Calculations on Gd₉O₃N₇ (Cm, no. 8) with GGA-PBE yield an energy of formation of -2.02 eV per atom.
With GGA-PBE, we obtain for CaMnF₅ (C2/c, no. 15) a largest atomic moment of 3.13 μB, a magnetisation of 0.00 T and a lead of parallel spins over the best other order of -40 meV per magnetic atom.